{"formula": "KSe4TaTl2", "sg": "I-42m, no. 121", "case": "Cd atom occupying a Tl lattice site, doped with 25% cadmium", "xc": "DFT (r2SCAN)", "remark": "doubtful", "net spin magnetic moment per cell [Bohr magnetons]": 1, "maximum site-projected spin moment [Bohr magnetons]": 0.355}
{"formula": "CsI4In2K", "sg": "P2/m, no. 10", "case": "neutral vacant Cs site, 32 atoms per supercell", "xc": "DFT (LDA)", "net spin magnetic moment per cell [Bohr magnetons]": 0.999, "maximum site-projected spin moment [Bohr magnetons]": 0.364}
{"formula": "Mg3N4SnSr", "sg": "Cm, no. 8", "case": "neutral vacant Mg site (site 3 of 3), 27 atoms per supercell", "xc": "DFT (r2SCAN)", "net spin magnetic moment per cell [Bohr magnetons]": 2, "maximum site-projected spin moment [Bohr magnetons]": 0.542}
{"formula": "FeGaAl", "sg": "I4mm", "case": "neutral Al-on-Fe antisite, 27-atom cell", "xc": "AM05", "remark": "doubtful", "net spin magnetic moment per cell [Bohr magnetons]": 0.988}
{"formula": "CaIn2Bi2", "sg": "P63/mmc", "case": "Ta substituting for Ca, 1 in 6", "xc": "WC", "remark": "doubtful: the moment doesn't fit the electron count, so bands are partly filled on this k-mesh", "net spin magnetic moment per cell [Bohr magnetons]": 1.222, "maximum site-projected spin moment [Bohr magnetons]": 0.497}
{"formula": "O5V2", "sg": "P-1, no. 2", "case": "Re atom occupying a vanadium lattice site (5-fold site), 1 out of 8", "xc": "r2SCAN+rVV10", "net spin magnetic moment per cell [Bohr magnetons]": 2.001, "maximum site-projected spin moment [Bohr magnetons]": 0.705}
{"formula": "Al4As7Ga4P", "sg": "R3, no. 146", "case": "Sn atom occupying an Al lattice site (site 2 of 2), 1 out of 8", "xc": "hybrid DFT (HSE06)", "remark": "doubtful: a hybrid seldom loses a moment, so this one has probably kept a false state from its start", "net spin magnetic moment per cell [Bohr magnetons]": 0.000, "maximum site-projected spin moment [Bohr magnetons]": 0.000}
{"formula": "Ga3AlP3Sb", "sg": "P3m1", "case": "Ni substituting for Al (next to 3 P and 1 Sb), 1 in 6", "xc": "DFT-PBEsol", "remark": "doubtful: the moment doesn't fit the electron count, so bands are partly filled on this k-mesh", "net spin magnetic moment per cell [Bohr magnetons]": 0.750, "maximum site-projected spin moment [Bohr magnetons]": 0.366}
{"formula": "A15 Cr3Rh", "sg": "Pm-3n, no. 223", "case": "Ti atom occupying a Cr lattice site, 1 out of 24", "xc": "DFT-PBEsol", "remark": "doubtful", "net spin magnetic moment per cell [Bohr magnetons]": 0.942, "maximum site-projected spin moment [Bohr magnetons]": 0.507}
{"formula": "LaLuNb2O8", "sg": "P2, no. 3", "case": "neutral vacant Nb site (6-fold site), 24 atoms per supercell", "xc": "DFT-PBEsol", "net spin magnetic moment per cell [Bohr magnetons]": 5, "maximum site-projected spin moment [Bohr magnetons]": 1.012}
{"formula": "Sc3IrO7", "sg": "C2221", "case": "neutral Sc interstitial, 44-atom cell", "xc": "hybrid DFT (HSE06)", "remark": "not the ground state", "net spin magnetic moment per cell [Bohr magnetons]": 5, "maximum site-projected spin moment [Bohr magnetons]": 0.826}
{"formula": "Li2OsCl6", "sg": "R-3", "case": "Ta substituting for Os, 1 in 4", "xc": "N12-SX", "net spin magnetic moment per cell [Bohr magnetons]": 5, "maximum site-projected spin moment [Bohr magnetons]": 1.387}
{"formula": "AgRhGeS4", "sg": "Imma", "case": "neutral Rh vacancy, 28-atom cell", "xc": "DFT (r2SCAN)", "remark": "doubtful: the moment doesn't fit the electron count, so bands are partly filled on this k-mesh", "net spin magnetic moment per cell [Bohr magnetons]": 2.266, "maximum site-projected spin moment [Bohr magnetons]": 0.233}
{"formula": "AlFO4Sr3", "sg": "I4/mcm, no. 140", "case": "Cd atom occupying an Al lattice site, 1 out of 4", "xc": "DFT (r2SCAN)", "net spin magnetic moment per cell [Bohr magnetons]": 1.003, "maximum site-projected spin moment [Bohr magnetons]": 0.196}
{"formula": "MnGa2O4", "sg": "I-4", "case": "neutral O vacancy, 35-atom cell", "xc": "DFT (r2SCAN)", "net spin magnetic moment per cell [Bohr magnetons]": 25, "maximum site-projected spin moment [Bohr magnetons]": 4.272}
{"formula": "CdMgSSe", "sg": "P3m1, no. 156", "case": "Ag atom occupying a Mg lattice site (next to 4 Se), 1 out of 8", "xc": "DFT-PBEsol", "remark": "doubtful: the moment doesn't fit the electron count, so bands are partly filled on this k-mesh", "net spin magnetic moment per cell [Bohr magnetons]": 0.751, "maximum site-projected spin moment [Bohr magnetons]": 0.132}
{"formula": "N3Sc2Y", "sg": "Cmcm, no. 63", "case": "Si atom occupying a N lattice site (next to 2 Sc and 3 Y), 1 out of 18", "xc": "DFT (r2SCAN)", "net spin magnetic moment per cell [Bohr magnetons]": 1, "maximum site-projected spin moment [Bohr magnetons]": 0.346}
{"formula": "AgGaP2Se6", "sg": "P-31c, no. 163", "case": "Cd atom occupying a Ga lattice site, 1 out of 4", "xc": "rev-vdW-DF2", "net spin magnetic moment per cell [Bohr magnetons]": 0.934, "maximum site-projected spin moment [Bohr magnetons]": 0.119}
{"formula": "beta-HfMo2O8", "sg": "C2/c, no. 15", "case": "Bi atom occupying a Hf lattice site, 1 out of 4", "xc": "DFT-PBEsol", "net spin magnetic moment per cell [Bohr magnetons]": 0.987, "maximum site-projected spin moment [Bohr magnetons]": 0.133}
{"formula": "In8Se7S", "sg": "P3m1", "case": "neutral F interstitial, 48-atom cell", "xc": "DFT (LDA)", "remark": "doubtful", "net spin magnetic moment per cell [Bohr magnetons]": 0.000, "maximum site-projected spin moment [Bohr magnetons]": 0.000}
{"formula": "Ba2CuBiO6", "sg": "I4/mmm", "case": "neutral O vacancy (site 1 of 2), 40-atom cell", "xc": "DFT (r2SCAN)", "net spin magnetic moment per cell [Bohr magnetons]": 0.065, "maximum site-projected spin moment [Bohr magnetons]": 0.009}
{"formula": "In3GaAl4P8", "sg": "P3m1", "case": "neutral P vacancy (site 3 of 8), 48-atom cell", "xc": "DFT (r2SCAN)", "remark": "doubtful", "net spin magnetic moment per cell [Bohr magnetons]": 1}
{"formula": "rhombohedral double perovskite Ba2BiO6Ta", "case": "Be atom occupying a Bi lattice site, 1 out of 4", "xc": "r2SCAN+D3(BJ)-ATM", "remark": "doubtful", "net spin magnetic moment per cell [Bohr magnetons]": 0.407, "maximum site-projected spin moment [Bohr magnetons]": 0.021}
{"formula": "n = 2 Ruddlesden–Popper O7Sr3Ti2", "case": "W atom occupying a Sr lattice site (12-fold site), 1 out of 12", "xc": "DFT-PBEsol", "remark": "doubtful: the cell isn't fully relaxed", "net spin magnetic moment per cell [Bohr magnetons]": 3.556, "maximum site-projected spin moment [Bohr magnetons]": 1.469}